Calculated properties

With PBEsol+U+V (U and V by linear response), we obtain for ZnMn<sub>12</sub>Al<sub>7</sub>Si<sub>11</sub>O<sub>44</sub>(AsO<sub>4</sub>) in P1 (element: Mn) a largest atomic magnetic moment from PBEsol+U+V of 4.34 μB.
Calculations on Li<sub>2</sub>SnV<sub>2</sub>O<sub>6</sub> (lithium tin vanadium oxide) in Pnma (element: V) with PBEsol+U+V (U and V by linear response) yield a largest atomic magnetic moment from PBEsol+U+V of 1.54 μB.